ScGeO (102) surface (P4/nmm) by DFT (r2SCAN) -> workfunction 3.9 eV